With HSE, we obtain for Rh3Al5 (P4mm, no. 99) (in the unit cell of Ag3Al5) a density of states N(E) averaged over approximately EF ± 0.2 eV of 0.414 states/eV per atom.

With rVV10, we obtain for 2H-TaS2 ([1-100] axis strained uniaxially by +1.5%) a density of states N(E) averaged over approximately EF ± 0.2 eV of 0.840 states/eV per atom, an energy relative to the unstrained structure of 2.248 meV atom⁻¹ and an axial stress under uniaxial loading (tensile positive) of 2.440 GPa.

Calculations on YPt2Ag (I4/mmm) with r²SCAN yield a density of states N(E) averaged over approximately EF ± 0.2 eV of 0.280 states/eV per atom, a mean Fermi speed of 7.361 10⁵ m/s, a Drude plasma energy ħω_p averaged over directions of 4.942 eV, an unscreened plasma energy in the basal plane of 4.966 eV, an intraband plasma frequency ωp (E ∥ c) of 4.895 eV and a ρ × λ (directional average) of 16.70 10⁻¹⁶ Ω m².

Calculations on TaW4 (I4/mmm, no. 139) with vdW-DF-cx yield a density of states N(E) averaged over approximately EF ± 0.2 eV of 0.326 states/eV per atom.